Computed values

The (1 1 6) face of Rh$_2$Ni$_4$Ac$_3$B$_6$C$_3$ [I4/mmm, no. 139] (non-spin-polarized) was studied in r²SCAN, where its work function equals 3.2 eV.

BiInF8 [C2/m] was studied in HSE06+D3, where its formation energy equals -2.1 eV/atom.

Cs$_2$S$_2$ [Immm, no. 71] was studied in G0W0 with spin-orbit coupling, where its calculated bandgap equals 3.9 eV.

cubic Hf$_3$N$_4$ [I-43d, no. 220] was studied in r2SCANh, where its net spin moment equals 0.0 μB/atom.

Within r²SCAN, Pt$_2$NiTa [Pmmn, no. 59] is found to have a ρ of 18.06 g cm⁻³, a signed distance to the hull of all other phases (positive above) of -46 meV atom⁻¹, a cohesive energy E$_c$ of 6.69 eV/atom and a DOS at E$_F$ of 0.47 per eV per atom.

Ca$_2$SrO$_3$ [C2/m, no. 12] was studied in HSE06, where its calculated bandgap equals 5.1 eV.

Co2CuTe [P-3m1] was studied in r²SCAN, where its formation energy equals 0.1 eV/atom.

Mg2ZnCrN4 [I-42m] was studied in HSE06, where its calculated lowest direct bandgap equals 2.85 eV.